DFT results

r2SCAN+rVV10 gives polar orthorhombic (Pca21) HfO2 with In on 6.25% of the cation sites and compensating vacancies on 1.56% of the O sites (stress-free, one quasi-random Hf30In2O63 cell) an effective coordination number around In of 6.1, a d_mean(In), bond length of 2.180 Å, an effective coordination number around Hf of 6.7, a d_mean(Hf), bond length of 2.129 Å, an effective coordination number around O of 3.4 and a d_mean(O), bond length of 2.131 Å. r2SCAN on HSE06 geometries gives the Ge_N defect in beta-Si3N4 (P63/m, hexagonal) (charge 0, spin 1/2, on the N site with 3 Si at a mean 1.73 Å, about C3h symmetry, nucleus: N with 3 Si at 1.71 to 1.74 Å, 3.04 Å from the atom with the most spin, mean of 6 alike) (remark: this charge is never the stable one) a ¹⁴N nuclear quadrupole coupling constant of -2.11 MHz and a Voronoi atomic spin population ρ of 0.017 electrons.